First-principles data

At the r2SCAN level, a Ge vacancy near the interface of HfO2/SiO2 on Si0.5Ge0.5(001) pseudomorphically strained to Si (1.7 Å into the Si0.5Ge0.5 from interface 1, the upper (001) face of Si0.5Ge0.5 against SiO2, at a site bonded to 4 Si) (remark: one site in one model; one charge is only metastable; a nearby site is lower; a lower state of another sort isn't counted; includes a wider rearrangement of the stack; not converged with the cell's size; the same calculation in HSE06 missed its lab check) shows an energy of the -1/-2 transition level relative to the valence-band edge of Si0.5Ge0.5 of 0.47 eV.
At the HSE06 level, a Si dangling bond (backed by two Si and one Ge) with N in place of the Si near the interface of SiO2 on Si0.5Ge0.5(001) strained to Si (0.8 Å into the Si0.5Ge0.5 from interface 2) (remark: one site in one model; one charge is only metastable; this method missed its lab check) shows an energy of the 0/-1 transition level relative to the valence-band edge of Si0.5Ge0.5 of 0.87 eV and an energy of the -1/-2 transition level relative to the valence-band edge of Si0.5Ge0.5 of 0.98 eV.